Calculated properties

Formula & System & Functional & Result \\
\hline
INT2 structure on the aqueous-phase pathway for Si–Ge scission of Si(GeH3)(OH)2-GeH3 (a molecular model of SiGe) by the HF2⁻ anion & 6 further explicit waters, etchant at 1 mol/L, associative path; at this point: with the bond broken and a new group on the center & B3LYP-D4/C-PCM & Si-Ge bond distance (bond to the leaving group) 4.188 Å; length of the new Si-F bond 1.626 Å; angle between the newly bound group and the leaving group at the reaction center 148 ° \\
the first transition state in the aqueous cleavage of the Si-Ge bond of Si(OH)-Ge at a corner of a ten-atom cage cut from silicon and capped with H, as on a (111) face, with Si elsewhere (a cluster model of SiGe) by F⁻ & 3 further explicit waters, etchant at 1 mol/L, associative path; at this point: Si-F forms & B3LYP-D4/C-PCM & Si-Ge bond distance (bond to the leaving group) 2.462 Å; magnitude of the unstable-mode frequency 124 cm-1; interatomic distance r(Si-F) for the developing bond 2.218 Å; ∠(incoming group···central atom–leaving group) 174 ° \\
TS2 for Si–Ge bond cleavage in SiH2(GeH3)-GeH3 (SiGe cluster model) by aqueous HF2⁻ & no further explicit waters, etchant at 1 mol/L, associative path; at this point: Si-Ge breaks & B3LYP-D4/C-PCM & Si-Ge bond distance (bond to the leaving group) 2.835 Å; magnitude of the unstable-mode frequency 247 cm-1 \\
the second intermediate in the aqueous cleavage of the Si-Ge bond of Si(OH)-Ge at a corner of a ten-atom cage cut from silicon and capped with H, as on a (111) face, with Si elsewhere (a cluster model of SiGe) by F⁻ & 3 further explicit waters, etchant at 1 mol/L, associative path; at this point: with the bond broken and a new group on the center & B3LYP-D4/C-PCM & Si-Ge bond distance (bond to the leaving group) 3.107 Å; length of the new Si-F bond 1.685 Å; angle between the newly bound group and the leaving group at the reaction center 175 ° \\